We ran r²SCAN+rVV10 on the (010) facet of orthorhombic CuV₅ [Cmmm] (12.0 Å thick) and found that its surface energy per unit area is 3.42 J/m^2.

We ran GGA-PBEsol on the (11-20) surface of BaCdOS [P63mc] (4.2 Å film) and found that its surface energy per unit area is 0.52 J/m^2.

When the (100) facet of beta-platinum(IV) oxide [Pnnm] (8.9 Å thick) is calculated with r²SCAN, the surface energy per unit area is 1.95 J/m^2.

We ran HISS on the (11-20) facet of hexagonal PdBaAs [P-6m2] (4.3 Å thick) (remark: doubtful: it includes the strain energy of another functional's geometry) and found that its surface energy per unit area is 0.83 J/m^2.

When the (110) facet of orthorhombic Ni₃Rb₂S₄ [Fmmm] (10.0 Å thick) is calculated with r²SCAN+rVV10 (remark: doubtful: it includes the strain energy of another functional's geometry), the surface energy per unit area is 1.03 J/m^2.

When the (110) facet of tetragonal MnMoNbTa [P4mm] (6.6 Å thick) is calculated with PBEsol+SOC (remark: doubtful: it includes the strain energy of another functional's geometry), the surface energy per unit area is 3.01 J/m^2.

We ran PET-OMat-S (machine-learned potential) on the (11-20) facet of rhombohedral InCu₂Ag₂ [R-3m] (10.1 Å thick) and found that its surface energy per unit area is 0.48 J/m^2.

When the (110) facet of monoclinic SnInI₃ [C2/m] (8.6 Å thick) is calculated with PET-OMAD-S+D3(BJ) (machine-learned potential), the surface energy per unit area is 0.34 J/m^2.

We ran GGA-PBEsol on the (110) facet of orthorhombic Ga₂Ta₃Zr [Fmm2] (6.7 Å thick) and found that its surface energy per unit area is 2.40 J/m^2.

When the (110) facet of tetragonal ordered Zr₀.₈Ti₀.₂C [I4/mmm] (6.9 Å thick) is calculated with r²SCAN, the surface energy per unit area is 1.66 J/m^2.

We ran HSE on the (11-20) surface of TiNbMo [P3m1] (6.7 Å film) (remark: doubtful: it includes the strain energy of another functional's geometry) and found that its surface energy per unit area is 2.52 J/m^2.

We ran PET-OMAD-S (machine-learned potential) on the (001) surface of HfPtGe [Pnma] (7.6 Å film) and found that its surface energy per unit area is 2.02 J/m^2.

We ran HSE on the (11-20) surface of Pd3Au2In2Sn [R3m] (4.4 Å film) (remark: doubtful: it includes the strain energy of another functional's geometry) and found that its surface energy per unit area is 0.85 J/m^2.

When the (110) facet of tetragonal Al₄Si [I4/m] (13.2 Å thick) is calculated with PET-MAD-S 1.6 (machine-learned potential), the surface energy per unit area is 0.99 J/m^2.

We ran vdW-DF3-opt1 on the (110) facet of cubic ZnIrScY [F-43m] (4.7 Å thick) (remark: doubtful: it includes the strain energy of another functional's geometry) and found that its surface energy per unit area is 1.23 J/m^2.

We ran r²SCAN on the (110) facet of cubic InNbTi₂ [Fm-3m] (6.9 Å thick) and found that its surface energy per unit area is 1.93 J/m^2.

When the (110) facet of cubic RuMnNbTi [F-43m] (6.5 Å thick) is calculated with PET-OMat-S (machine-learned potential), the surface energy per unit area is 2.50 J/m^2.

We ran HSE on the (001) facet of monoclinic lead zirconium oxide [P2₁/c] (11.3 Å thick) and found that its surface energy per unit area is 0.51 J/m^2.

We ran PET-OMat-S (machine-learned potential) on the (10-10) facet of trigonal V₅Nb [P-3m1] (3.7 Å thick) and found that its surface energy per unit area is 2.44 J/m^2.

We ran GGA-PBEsol on the (10-11) facet of rhombohedral yttrium sesquiselenide [R-3c] (5.9 Å thick) and found that its surface energy per unit area is 0.59 J/m^2.

When the (11-20) surface of BaZn2Al [R3m] (8.7 Å film) is calculated with rMS-RPBEl (remark: doubtful: it includes the strain energy of another functional's geometry), the surface energy per unit area is 0.57 J/m^2.

When the (010) facet of orthorhombic MoW₂Ta [Immm] (6.7 Å thick) is calculated with HSE (remark: doubtful: it includes the strain energy of another functional's geometry), the surface energy per unit area is 3.63 J/m^2.

We ran TM on the (101) facet of tetragonal ZrMgN₂ [I4₁/amd] (12.0 Å thick) (remark: doubtful: it includes the strain energy of another functional's geometry) and found that its surface energy per unit area is 1.77 J/m^2.

When the (010) surface of Cu2SnS3 [Imm2] (17.1 Å film) is calculated with r²SCAN, the surface energy per unit area is 0.36 J/m^2.